First-principles data

According to DFT-r2SCAN, Ni2Au3CuSn6 (space group P-31c) (external pressure of 12 GPa) has an electronic density of states near the Fermi level (within about 0.4 eV) of 0.328 states/eV per atom. According to optB86b-vdW, Mg4La4BiP3O2 (space group Amm2) has an electronic density of states near the Fermi level (within about 0.4 eV) of 0.484 states/eV per atom. According to HSE06+D3(BJ), InBi4Se7 (space group P-3m1) (remark: doubtful: the average over energy may be far from the value at the Fermi level itself, and can even change the other way) has an electronic density of states near the Fermi level (within about 0.4 eV) of 0.233 states/eV per atom. According to DFT (LDA), U4ReOsAl6 (space group P-3m1) (under uniaxial strain of +4.5% in the [0001] direction) has an electronic density of states near the Fermi level (within about 0.4 eV) of 1.675 states/eV per atom, a spin polarization ratio near the Fermi energy of 26.66 %, a maximum spin magnetic moment on a single atom of 1.482 μ_B, an E(ε) − E(0) of 19.21 meV atom⁻¹ and an axial stress under uniaxial loading (tensile positive) of 8.172 GPa. According to optB88-vdW, RhGe4 (space group P3_121) (remark: doubtful: the average over energy may be far from the value at the Fermi level itself, and can even change the other way) has an electronic density of states near the Fermi level (within about 0.4 eV) of 0.266 states/eV per atom. According to DFT-PBEsol, Sn6Ge7Pb3 (space group Pm) (at 2 GPa) has an electronic density of states near the Fermi level (within about 0.4 eV) of 0.214 states/eV per atom. At the AM05 level, La6As3PSe2 (space group C2/m) shows an electronic density of states near the Fermi level (within about 0.4 eV) of 0.336 states/eV per atom. At the SCAN+rVV10 level, Y6As5S (space group C2/m) (+3% biaxial strain parallel to (001)) shows an electronic density of states near the Fermi level (within about 0.4 eV) of 0.172 states/eV per atom. According to BEEF-vdW, HfNb2Pd15Si3 (space group Cmmm) (under uniaxial strain of +1.6% in the [010] direction) has an electronic density of states near the Fermi level (within about 0.4 eV) of 0.659 states/eV per atom. According to DFT-HSE06, Y3Au4As4 (space group Immm) has an electronic density of states near the Fermi level (within about 0.4 eV) of 0.331 states/eV per atom. At the vdW-DF-cx level, TaCu6Al5 (space group Cmmm) (+1.6% biaxial strain parallel to (001)) shows an electronic density of states near the Fermi level (within about 0.4 eV) of 0.400 states/eV per atom. At the PBEsol+SOC level, MgCuO2 (space group Cmme) shows an electronic density of states near the Fermi level (within about 0.4 eV) of 0.281 states/eV per atom. According to DFT-HSE06, CV2 (space group Pbcn) (at 5 GPa) has an electronic density of states near the Fermi level (within about 0.4 eV) of 0.336 states/eV per atom. According to rMS-RPBEl, ZrPb2 (space group Fddd) has an electronic density of states near the Fermi level (within about 0.4 eV) of 0.626 states/eV per atom. According to DFT-HSE06, La3TiSb5 (space group P6_3/mcm) (under uniaxial strain of -3% in the [11-20] direction) (remark: doubtful) has an electronic density of states near the Fermi level (within about 0.4 eV) of 0.248 states/eV per atom. At the r²SCAN+D3(BJ) level, C12H12Br2Cl2AgN2 (space group P-1) shows an electronic density of states near the Fermi level (within about 0.4 eV) of 0.091 states/eV per atom.